Crystal, Symmetry, System, Theory, Remark, Surface energy σ [J/m^2]
LaPb, I41/amd, "(001) slab, 16.6 Å film", hybrid DFT (HSE06), doubtful: it includes the strain energy of another functional's geometry, 0.52
YScSe2, R3m, "(11-20) slab, 7.6 Å film", r2SCAN+SOC, doubtful: it includes the strain energy of another functional's geometry, 1.02
ScPdGa, Pnma, "(001) slab, 3.7 Å film", SOGGA, doubtful: it includes the strain energy of another functional's geometry, 1.95
CdHg2Se2Te, Cmc21, "(110) slab, 13.2 Å film", Stillinger-Weber (force field), -, 0.57
In2Se, P63/mmc, "(0001) slab, 22.5 Å film", r2SCAN-L, doubtful: it includes the strain energy of another functional's geometry, 0.12
ordered Rb2S0.5Se0.5, P4/mmm, "(101) slab, 9.0 Å film", DFT-PBEsol, -, 0.16
Ca2PbBr6, P-31m, "(10-11) slab, 9.0 Å film", r2SCAN+SOC, doubtful: it includes the strain energy of another functional's geometry, 0.19
Hf4MoPd, P4/mmm, "(101) slab, 9.4 Å film", MACE-MPA-0 (machine-learned potential), -, 2.02
CaLaNiCu, Amm2, "(110) slab, 4.3 Å film", PET-OMat-S (machine-learned potential), -, 0.71
Ac2S2Te, P-3m1, "(10-11) slab, 11.1 Å film", HISS, doubtful: it includes the strain energy of another functional's geometry, 0.94
IrAl3, Cmcm, "(001) slab, 8.4 Å film", DFT-PBEsol, -, 1.98
half-Heusler TaIrGe, -, "(110) slab, 12.6 Å film", SG4, doubtful: it includes the strain energy of another functional's geometry, 2.70
NiCuAl, Cmcm, "(001) slab, 5.7 Å film", HSE12s, doubtful: it includes the strain energy of another functional's geometry, 1.87
BeZn3Se4, R3m, "(11-20) slab, 9.7 Å film", r2SCAN+rVV10, -, 0.53
In4GaTe3Se2, R-3m, "(11-20) surface, 8.4 Å film", hybrid DFT (HSE06), doubtful: it includes the strain energy of another functional's geometry, 0.15
BaLa2O2, I4/mmm, "(101) surface, 4.1 Å film", DFT (r2SCAN), -, 0.53